{"compound": "atomic H adsorbed on Ru(0001) precovered with 1.3 chd per nm²", "system": "1.59 nm² cell, chd: 1,3-cyclohexadiene", "method": "rev-vdW-DF2", "remark": "this method missed its lab check on clean surfaces; the search may have missed a lower arrangement of the layer; the clean surface's cell may differ in width", "shift in adsorption energy vs. the clean surface (positive if weaker) [eV]": 0.02}
{"compound": "Al(CH3)3 adsorbed on Mo(110) precovered with 3.6 CH3 per nm²", "system": "1.12 nm² cell", "method": "r2SCAN+rVV10//rev-vdW-DF2", "remark": "the same calculation in rev-vdW-DF2 missed its lab check on clean surfaces; an adsorbed state may be short-lived", "shift in adsorption energy vs. the clean surface (positive if weaker) [eV]": 0.35}
{"compound": "CpH adsorbed on Al/Ni-terminated NiAl(110) precovered with 6.4 Al(CH3) per nm²", "system": "0.94 nm² cell", "method": "r2SCAN+rVV10//rev-vdW-DF2", "remark": "the same calculation in rev-vdW-DF2 missed its lab check on clean surfaces; it binds differently on the clean surface", "shift in adsorption energy vs. the clean surface (positive if weaker) [eV]": 0.65}
{"compound": "Al(CH3)3 adsorbed on Al-terminated θ-CuAl2(001) precovered with 1.6 dmap per nm²", "system": "1.83 nm² cell, dmap: 1-dimethylamino-2-propoxide", "method": "rev-vdW-DF2", "remark": "this method missed its lab check on clean surfaces; the clean surface's cell may differ in width", "shift in adsorption energy vs. the clean surface (positive if weaker) [eV]": 0.09}
{"compound": "Ti(N(CH3)2)2Cl2 adsorbed on Si-terminated C54-TiSi2(111) precovered with 17.6 Si per nm²", "system": "supercell area of 1.36 nm²", "method": "RPBE//rev-vdW-DF2", "remark": "the same calculation in rev-vdW-DF2 missed its lab check on clean surfaces; the surface itself rearranges; the layer rearranges into a lower form than its reference; the layer has a lower arrangement that the search missed; the search may have missed a lower arrangement of the layer; it binds differently on the clean surface", "shift in adsorption energy vs. the clean surface (positive if weaker) [eV]": 0.28}
{"compound": "SiH2Cl adsorbed on Si-terminated tetragonal MoSi2(112) precovered with 12.1 O per nm²", "system": "1.24 nm² cell", "method": "RPBE//rev-vdW-DF2", "remark": "the same calculation in rev-vdW-DF2 missed its lab check on clean surfaces; the surface itself rearranges; an adsorbed state may be short-lived; the layer has a lower arrangement that the search missed; may include a further rebuilding of the surface", "shift in adsorption energy vs. the clean surface (positive if weaker) [eV]": 0.83}
{"compound": "SiH3SiHSiH3 adsorbed on Si-terminated CoSi2(111) precovered with 6.3 CH2CHCH2 per nm²", "system": "1.12 nm² cell", "method": "optB88-vdW//rev-vdW-DF2", "remark": "the same calculation in rev-vdW-DF2 missed its lab check on clean surfaces; the surface itself rearranges; an adsorbed state may be short-lived; a bond is so stretched that an adsorbate may be little more than its pieces; the search may have missed a lower arrangement of the layer; it binds differently on the clean surface", "shift in adsorption energy vs. the clean surface (positive if weaker) [eV]": 2.19}
{"compound": "adsorbed C atom on the mixed Al–Sc termination of Al3Sc(111) in the presence of preadsorbed N (14.6 atoms nm⁻²)", "system": "supercell area of 1.16 nm²", "method": "rev-vdW-DF2", "remark": "this method missed its lab check on clean surfaces; the surface itself rearranges; the layer rearranges into a higher form than its reference, and a lower one may exist; an adsorbed atom has sunk below the surface; the layer has a lower arrangement that the search missed; may include a further rebuilding of the surface", "shift in adsorption energy vs. the clean surface (positive if weaker) [eV]": -0.64}
{"compound": "H adatom on the Ir(111) surface with an initial Si areal density of 15.5 nm⁻²", "system": "supercell area of 1.61 nm²", "method": "r2SCAN+rVV10//rev-vdW-DF2", "remark": "the same calculation in rev-vdW-DF2 missed its lab check on clean surfaces; the clean surface's cell may differ in width", "shift in adsorption energy vs. the clean surface (positive if weaker) [eV]": 0.41}
{"compound": "atomic H adsorbed on Ni/Si-terminated NiSi(111) precovered with 0.6 iPr-dad per nm²", "system": "1.54 nm² cell, iPr-dad: 1,4-diisopropyl-1,4-diazabutadiene", "method": "RPBE//rev-vdW-DF2", "remark": "the same calculation in rev-vdW-DF2 missed its lab check on clean surfaces; the clean surface's cell may differ in width", "shift in adsorption energy vs. the clean surface (positive if weaker) [eV]": 0.03}
{"compound": "atomic H adsorbed on Co/Si-terminated CoSi(100) precovered with 3.8 CO per nm²", "system": "supercell area of 1.56 nm²", "method": "rev-vdW-DF2", "remark": "this method missed its lab check on clean surfaces; the clean surface's cell may differ in width", "shift in adsorption energy vs. the clean surface (positive if weaker) [eV]": 0.04}
{"compound": "Rh(acac)2 adsorbed on Rh(111) precovered with 23.5 B per nm²", "system": "1.57 nm² cell, acac: acetylacetonate", "method": "optB88-vdW//rev-vdW-DF2", "remark": "the same calculation in rev-vdW-DF2 missed its lab check on clean surfaces; the surface itself rearranges; the layer rearranges into a higher form than its reference, and a lower one may exist; the layer has a lower arrangement that the search missed; the search may have missed a lower arrangement of the layer; it binds differently on the clean surface", "shift in adsorption energy vs. the clean surface (positive if weaker) [eV]": -1.49}